* tetragonal TiMn2Ga5(114) (No. 139): r²SCAN surface energy per unit area 1.06 J/m²
* Ti3GaC2 (P63/mmc): r²SCAN shear modulus 136.6 GPa, tensile modulus 324 GPa
* triclinic Fe9O10 (No. 2), transition: Curie: HSE06 fit to orders paramagnetic Curie temperature θ_p by energy-mapping analysis with HSE06 21 K
* trigonal Nd3P2Te (No. 164): r²SCAN (remark: 4f moments left out) magnetic moment 0.00 μ_B/atom